DFT results

model SiOCH: methylated a-SiO2, 2.8 Si-CH3 nm⁻², 1.4 OH nm⁻², reaction C-H* + RuO4 → C-(RuO4·H)* at a full inhibitor layer of acetic acid (bound by AcOH + OH* → C2H3O2* + H2O; 0.7 per nm²), 1.45 nm² supercell, gas pressure 10 Pa by transition-state theory on HSE06-D3(BJ)//r2SCAN+rVV10 (remark: not checked against measurements; one patch of a glass that a learned potential made; the slab may have a lower form; with estimated vibrations) → kB T² d ln k/dT for the reaction from the adsorbed state at 250 °C 1.16 eV, lg(k/s⁻¹) for the reaction starting from the adsorbed state, 250 °C 0.6, base-10 logarithm of the reverse rate coefficient in s⁻¹ at 250 °C -8.0, log10 of the forward turnover frequency in s⁻¹ at 250 °C, neglecting the reverse reaction -5.1
amorphous Si3N4 with 4.3 F and 4.3 NH per nm², reaction N-H* + SiMe3(NMe2) → N-SiMe3* + HNMe2 (SiMe3(NMe2) = (dimethylamino)trimethylsilane), 1.16 nm² cell, gas at 10 Pa by transition-state theory on ωB97M-V//r2SCAN+rVV10 (remark: r2SCAN+rVV10 missed its lab check on sticking probabilities; its edge-sharing tetrahedra may be unusually reactive; one patch of a glass that a learned potential made; the slab has a lower form) → kB T² d ln k/dT for the reaction from the adsorbed state at 250 °C 1.18 eV, lg(k/s⁻¹) for the reaction starting from the adsorbed state, 250 °C 0.3, base-10 logarithm of the reverse rate coefficient in s⁻¹ at 250 °C -2.9, log10 of the fraction of impinging molecules that react at 250 °C -10.9
clean W(110), reaction [C2H3O2]* + HfCp2Me2 → Me* + [C2H3O2]Hf(C5H5)2Me* (HfCp2Me2 = bis(cyclopentadienyl)dimethylhafnium) at a full inhibitor layer of acetic acid (bound by AcOH → C2H3O2* + ½ H2; 7.4 per nm²), less one molecule per cell,, 1.48 nm² supercell, gas pressure 10 Pa by transition-state theory on rev-vdW-DF2//r2SCAN+rVV10 (remark: not checked against measurements; from a constrained structure, not a true saddle; with estimated vibrations) → kB T² d ln k/dT for the reaction from the adsorbed state at 250 °C 3.88 eV, lg(k/s⁻¹) for the reaction starting from the adsorbed state, 250 °C -27.4, log10 of the fraction of impinging molecules that react at 250 °C -42.4
amorphous Al2O3 with 7.2 OH per 100 Å² of surface, reaction O-H* + MoO2Cl2 → O-MoO2Cl* + HCl at a full inhibitor layer of dichlorodimethylsilane (bound by SiMe2Cl2 + H* → SiC2H6Cl* + HCl; 3.6 per nm²), less one molecule per cell,, 1.11 nm² supercell, gas pressure 10 Pa by transition-state theory on rev-vdW-DF2//r2SCAN+rVV10 (remark: not checked against measurements; one patch of a glass that a learned potential made; the slab has a lower form; with estimated vibrations) → kB T² d ln k/dT for the reaction from the adsorbed state at 400 °C 1.24 eV, lg(k/s⁻¹) for the reaction starting from the adsorbed state, 400 °C 2.1, base-10 logarithm of the reverse rate coefficient in s⁻¹ at 400 °C 10.7, log10 of the fraction of impinging molecules that react at 400 °C -11.4
clean Cu(111), reaction Hf(OtBu)4 → C16H35HfO4* + H* (by C-H scission; Hf(OtBu)4 = tetrakis(tert-butoxo)hafnium), 1.48 nm² supercell, gas pressure 10 Pa by transition-state theory on rev-vdW-DF2//r2SCAN+rVV10 (remark: this method missed its lab check on sticking probabilities) → kB T² d ln k/dT for the reaction from the adsorbed state at 250 °C 1.18 eV, lg(k/s⁻¹) for the reaction starting from the adsorbed state, 250 °C 1.3, base-10 logarithm of the reverse rate coefficient in s⁻¹ at 250 °C 7.9, log10 of the fraction of impinging molecules that react at 250 °C -12.4